Computed values

compound, symmetry, case, method, remark, formation enthalpy [eV]
SrSnP, P4/nmm, "neutral P vacancy, 24-atom cell, from the pure elements", BLYP, doubtful: it includes the strain energy of another functional's geometry, 1.11
Au, Fm-3m, "neutral O interstitial, 27-atom cell, from the pure elements", rVV10, doubtful: it includes the strain energy of another functional's geometry, 1.54
NbTiC2, "R-3m, #166", "V_Nb×, 28-atom cell, from the pure elements", PET-OMAD-S (machine-learned potential), -, 6.62
WSiC2, P63mc, "neutral Si vacancy, 32-atom cell, from the pure elements", LAK, doubtful: it includes the strain energy of another functional's geometry, 3.64
Al4PSbAs2, "I-4, #82", "Sb_P×, 32-atom cell, from the pure elements", MS2, doubtful: it includes the strain energy of another functional's geometry, 1.22
Pt3S2Se4, "P-3m1, #164", "H_i×, 36-atom cell, from the pure elements", r2SCAN+D3(BJ)-ATM, doubtful: it includes the strain energy of another functional's geometry, 0.74
HAlSe2, "Pnma, #62", "V_Se× (3-fold site), 32-atom cell, from the pure elements", SevenNet-0+D3(BJ) (machine-learned potential), -, 1.58
SnSSe, "P3m1, #156", "V_S× (site 2 of 2), 24-atom cell, from the pure elements", PBE+D3(BJ), -, 1.79
ZrCo2Si2, "I4/mmm, #139", "V_Si×, 25-atom cell, from the pure elements", PBEsol, -, 3.89
Al2Sc3N5, "C2/m, #12", "V_N× (site 1 of 3), 30-atom cell, from the pure elements", PBEsol, -, 3.59
PdNi, C2/m, "neutral Pd vacancy (next to 10 Ni and 2 Pd), 24-atom cell, Ni-rich", MACE-MPA-0 (machine-learned potential), -, 1.63
Al10MoW, "P312, #149", "V_Al× (site 2 of 5), 36-atom cell, from the pure elements", LDA, -, 2.00